First-principles data

InBBi2 (space group R3m), at the lattice parameters of InBSb2 / GGA-PBEsol / density of states within about 0.2 eV of the Fermi energy 0.281 states/eV per atom / mean Fermi velocity ⟨v_F⟩ 5.217 10⁵ m/s
L10 PtZn (space group P4/mmm), +1% biaxial strain in the (001) plane / GGA-PBE / density of states within about 0.2 eV of the Fermi energy 0.217 states/eV per atom / mean Fermi velocity ⟨v_F⟩ 10.81 10⁵ m/s / total energy per atom referenced to zero strain 0.740 meV/atom / mean biaxial stress (tension positive) 1.256 GPa
SnLi4SiP4 (space group Amm2) / PBE+D3(BJ) / density of states within about 0.2 eV of the Fermi energy 0.208 states/eV per atom
InAl5Y2 (space group I4/mmm) / GGA-PBEsol / density of states within about 0.2 eV of the Fermi energy 0.370 states/eV per atom
Nb2TaTiN4 (space group P3m1) / r²SCAN+D3(BJ) / density of states within about 0.2 eV of the Fermi energy 0.261 states/eV per atom
B2 NiAl, biaxial ε_∥ = +3%, (111) plane / WC / density of states within about 0.2 eV of the Fermi energy 0.442 states/eV per atom / mean Fermi velocity ⟨v_F⟩ 7.038 10⁵ m/s
In3Au2Cu (space group P3m1) / RPBE / density of states within about 0.2 eV of the Fermi energy 0.370 states/eV per atom
Co3Rh (space group Cmmm), biaxial ε_∥ = +1.6%, (010) plane / GGA-PBE / density of states within about 0.2 eV of the Fermi energy 1.328 states/eV per atom / spin polarization near the Fermi level -59.20 % / maximum local spin moment 1.856 Bohr magnetons / total energy per atom referenced to zero strain 4.237 meV/atom / mean biaxial stress (tension positive) 3.599 GPa